Calculated properties

KBaMnFeVO5(PO4) (C2/m, monoclinic); r²SCAN+U; calculated smallest direct gap: 1.80 eV
Cu4ZnO3 (R-3m, rhombohedral); DFT-r2SCAN; volume per atom: 12.7 Å³/atom
BaZrWN4 (C2/m, monoclinic); DFT-r2SCAN; volume per atom: 16.9 Å³/atom
La12Cu5Si3BSe12S16 (P1, triclinic); rev-vdW-DF2; E_f: -1.57 eV/atom
BSe2 (Pnma), (001) surface; DFT-r2SCAN; surface energy per unit area: 0.02 J/m2
BaSrCa2Si2 (Pmn2_1, orthorhombic); DFT-r2SCAN; magnetization M: 0.00 Bohr magnetons per atom
MgTi(BO3)2 (R-3, rhombohedral); DFT-r2SCAN; magnetization M: 0.00 Bohr magnetons per atom
TiAgAu2P5 (Pm, monoclinic); r²SCAN+rVV10; calculated E_gap: 0.00 eV
MnFeSi (Pnma, orthorhombic), spin-restricted; DFT-r2SCAN; volume per atom: 10.9 Å³/atom
GaTi2SiN5 (C2/c, monoclinic); DFT-r2SCAN; magnetization M: 0.00 Bohr magnetons per atom
BaCa2O3 (Pmma); DFT-r2SCAN; volume per atom: 16.4 Å³/atom
Cu2ZnGeTe3S (Cm, monoclinic); r²SCAN+rVV10; magnetization M: 0.00 Bohr magnetons per atom
Mg4Si (P4/mmm, tetragonal); DFT-r2SCAN; calculated density: 2.02 g/cm3; formation energy ΔEcp relative to the most competing phases: 136 meV atom⁻¹; E_coh per atom: 2.29 eV/atom; density of states at the Fermi level: 0.28 per eV per atom
ordered Sc0.2In0.8N (Pm, monoclinic); DFT-r2SCAN; calculated E_gap: 0.00 eV
Fe3SiC (Cmcm, orthorhombic); DFT-PBEsol; G: 111 GPa; E: 290 GPa
Cu3O2(O2) (P-1, triclinic); DFT-HSE06; largest local moment: 0.71 μB; saturation magnetisation μ_0M_s: 0.00 T; E(lowest non-FM order) − E(FM): -29 meV per magnetic atom
AuZn(10-12) surface (P31m, trigonal); DFT-r2SCAN (remark: perhaps lowered by a distortion); surface energy per unit area: 0.90 J/m2
Ca5GeP2 (C2/c); DFT-r2SCAN; E_f: -1.10 eV/atom
Mg4NiMn3O8 (C2/m); r²SCAN+U; largest local moment: 4.24 μB; saturation magnetisation μ_0M_s: 0.51 T; E(lowest non-FM order) − E(FM): -69 meV per magnetic atom
SO (P1, triclinic); r²SCAN+rVV10; calculated smallest direct gap: 1.62 eV
CoRu5 (P-6m2, hexagonal); DFT-r2SCAN; largest local moment: 1.80 μB; saturation magnetisation μ_0M_s: 0.00 T; magnitude of the spin polarization at the Fermi level: 0.00 %; E(lowest non-FM order) − E(FM): -5 meV per magnetic atom
In3B4 (C2/m); DFT-r2SCAN; volume per atom: 16.5 Å³/atom
NbRuWTe6 (P2_1, monoclinic); r²SCAN+rVV10; volume per atom: 26.1 Å³/atom
RhRu2O6 (C2/m, monoclinic), spin-restricted; DFT-r2SCAN; volume per atom: 10.2 Å³/atom
Mo3As5 (P-6m2, hexagonal); r²SCAN+rVV10; magnetization M: 0.00 Bohr magnetons per atom
Ca2Gd2O5 (Cmcm, orthorhombic); DFT-r2SCAN; calculated density: 6.10 g/cm3; formation energy ΔEcp relative to the most competing phases: 57 meV atom⁻¹; E_coh per atom: 6.38 eV/atom
FeNi2Ge3 (Pnma, orthorhombic); DFT-PBEsol; G: 66 GPa; E: 174 GPa
PtWO4 (Cmmm, orthorhombic); B3LYP; volume per atom: 24.9 Å³/atom
Cu6PdAl7Se14 (P-4m2, tetragonal); DFT-PBEsol; E_f: -0.57 eV/atom
Ba2PdMoTe4 (P-1); DFT-r2SCAN; calculated density: 5.92 g/cm3; formation energy ΔEcp relative to the most competing phases: 103 meV atom⁻¹; E_coh per atom: 3.99 eV/atom; density of states at the Fermi level: 0.27 per eV per atom
Cu3SnO4 (P-1); r²SCAN+rVV10; calculated density: 6.36 g/cm3; formation energy ΔEcp relative to the most competing phases: 79 meV atom⁻¹; E_coh per atom: 4.46 eV/atom
ScFe3Co2 (P6/mmm, hexagonal); DFT-r2SCAN; calculated E_gap: 0.00 eV